DFT results

According to transition-state theory on rev-vdW-DF2//r2SCAN+rVV10, tetrakis(dimethylamido)hafnium adsorbed on a full inhibitor layer of trimethoxy(propyl)silane (bound by Si(nPr)(OMe)3 + H* → SiC5H13O2* + CH4O; 2.8 per nm²) on OH-terminated amorphous SiO2 (4.1 OH nm⁻²) (1.45 nm² periodic slab, gas held at 10 Pa) (remark: not checked against measurements; one patch of a glass that a learned potential made; the slab has a lower form; with estimated vibrations) has a log10 of the equilibrium site occupancy (fraction of sites) by the intact molecule at 250 °C, neglecting reactions of -10.0.
At the r2SCAN on r2SCAN+rVV10 geometries level, paired Y_Hf and V_O at the 180° DW on (010) in o-HfO2 (Pca2_1) (wall without tetragonal-mode reversal or polar-layer shift, moving with O kept inside its metal tetrahedron, one q = +1 complex per 53 Å² of wall, located at (0, 0, 0) and (-0.25, -0.25, 0.25) in the non-polar parent cell, 3-fold O site) (remark: not checked against measurements) shows a DW migration barrier, defect-free, same wall area of 0.282 eV.
According to ωB97M-V//ωB97X-D3(BJ), the gas-phase dissociation TiCpMe⁻ → TiMe + Cp⁻ (remark: not checked against measurements; a ground state's spin is unsure; more diffuse functions might bind the anion more) has a dissociation energy at 0 K of 2.68 eV.
At the r2SCAN+rVV10 level, tetrakis(dimethylamido)hafnium adsorbed on a full inhibitor layer of bis(dimethylamino)dimethylsilane (bound by SiMe2(NMe2)2 + H* → SiC4H12N* + C2H7N; 1.7 per nm²), less one molecule per cell, on amorphous HfO2 with 6.7 OH per nm² (1.19 nm² cell) (remark: one patch of a glass that a learned potential made) shows a nearest-neighbor distance from the molecule's N to surface H of 1.82 Å, a Δz of the precursor's Hf from the undisturbed layer's top heavy atom, positive above it of -1.7 Å and a q_Bader of the adsorbed molecule of 0.08 e.
At the r²SCAN level, an In atom (bonded to 6 O; 2.96 Å from the defect) at an O vacancy holding two H (charge +2; as one H on metal and a hydroxyl; the missing O was bonded to 2 In, 1 Ga and 1 Zn; nearest metals In at 2.0 Å, Zn at 2.1 Å, Ga at 2.3 Å, In at 2.8 Å and Zn at 3.2 Å) in amorphous InGaZnO4 (remark: not checked against measurements; a learned potential made the glass; without the cell's charged background, about 0.2 eV higher per unit of positive charge; with the core hole its sign may differ) shows a ΔEB(In 1s, initial state) with respect to the pristine-film In average of 0.17 eV and an initial-state In 1s core-level binding energy shift relative to the same atom in the defect-free structure of 0.13 eV.
At the RPBE level, tungsten at the Σ13 (31-40)[0001] symmetric tilt boundary of hexagonal close-packed Ru (1 solute atom per 0.83 nm²) (remark: only its sign in r2SCAN was checked against measurements; the host has moments that may be an artifact) shows a Rice-Wang change in work of separation per solute atom, solute left in its as-cleaved position (negative if embrittling) of 0.47 eV.
According to RPBE-D3//r2SCAN+rVV10, AlCl3 on amorphous Si3N4 (4.3 NH2 and 4.3 NH per nm²) (molecular adsorbate, areal density 0.86 nm⁻²) (remark: not checked against measurements; one small patch, and a learned potential made the glass; counts from the monomer, though the vapour can be largely dimers; the surface is metastable, as it has a lower form) has an E_slab+ads − E_slab − E_ads,free of -2.34 eV.
According to rev-vdW-DF2, Fe_Pt point defect in suspended monolayer 1T-PtSe2 (remark: not checked against measurements) has a formation energy when neutral (from bcc Fe and fcc Pt) of 0.82 eV.
At the RPBE//r2SCAN+rVV10 level, the reaction SiH2Cl2(g) → SiHCl2* + H* (dissociative adsorption) at the two atoms of one dimer (bare Si and bare Si) on otherwise Cl-saturated Si(001)(2×1) (surface supercell of 2.36 nm²) (remark: not checked against measurements) shows an E_ads of the unreacted molecule (negative = bound) of 0.06 eV and an energy of the product relative to the separated reactants of -1.29 eV.
According to rev-vdW-DF2, the reaction HF* → F* + H* on Ni/Si-terminated NiSi(010) (axes b < a < c) (remark: this method missed its lab check; the saddle is mainly another motion than the bond's breaking) has an activation barrier relative to the adsorbed reactant of 0.06 eV and a transition-state energy relative to the gas-phase reactant of -0.15 eV.
At the ωB97M-V/C-PCM//B3LYP-D4 level, the aqueous oxidation of the Si-Si bond of SiH-Si across the dimer of a nine-atom cage cut from Si(100) and capped with H (a cluster model of silicon) by HO2⁻ (3 extra explicit H2O, [etchant] = 1 M, multistep oxidation pathway) (remark: this method missed its lab check) shows a largest free energy barrier at 25 °C measured from the reactants or any preceding minimum of 39.8 kJ/mol and a log10 of the per-bond transition state theory rate in s⁻¹ at 25 °C in 1 M etchant of 5.8.
At the rev-vdW-DF2 level, the reaction Ti(CH3)2Cp2* → Ti(CH2)(CH3)Cp2* + H* on Si-terminated C49-TiSi2(021) (axes a < c < b) shows a TS C···H distance (bond cleavage) of 1.62 Å, a magnitude of the imaginary vibrational wavenumber at the saddle point, slab kept rigid of 1293 cm^-1, a total net Bader charge of the adsorbed species in the TS geometry of -0.55 e and a zero-point energy contribution to the forward activation barrier of -0.20 eV.
According to rev-vdW-DF2, N adlayer on the Pt(111) surface (A = 1.29 nm²) has a work function of the adsorbate-covered surface at 0.8 per nm² of 5.94 eV, a mean atoms-in-molecules (Bader) net charge per adsorbate at 0.8 per square nanometre of -0.62 e, a work function of the adsorbate-covered surface at 2.3 per nm² of 5.98 eV, a mean atoms-in-molecules (Bader) net charge per adsorbate at 2.3 per square nanometre of -0.61 e, a work function of the adsorbate-covered surface at 4.7 per nm² of 6.08 eV and a mean atoms-in-molecules (Bader) net charge per adsorbate at 4.7 per square nanometre of -0.59 e.
At the r2SCAN-D4//PBE0-D3(BJ) level, the gas-phase reaction TaF2(OH)3 → TaF(OH)3 + F shows a bond dissociation enthalpy at 298 K of 597.9 kJ/mol.
At the r2SCAN+rVV10 level, one H2O molecule in a-Ta2O5 (single-cell bottleneck, center-to-nearest-atom distance 1.58 Å in the pristine glass, closest approach 1.45 Å between H and O, evaluated at the transition state) (remark: a learned potential made the glass; bonds of the glass change; for the intact gas, which may also react with the glass; the gas reacts beyond the saddle; one of the path's saddles is unconfirmed, so the barrier may be too low; a lower path may be missing) shows a harmonic vibrational frequency of the guest's 7th highest mode with the glass atoms frozen of 510 cm^-1 and a harmonic vibrational frequency of the guest's 8th highest mode with the glass atoms frozen of 380 cm^-1.
According to HSE, Ce on Mo's site in 2H-MoS2 (P63/mmc) has a nearest-neighbour Ce–S distance, charge state -2 of 2.59 Å and an off-centre displacement of the Ce atom at charge -2 of 0.01 Å.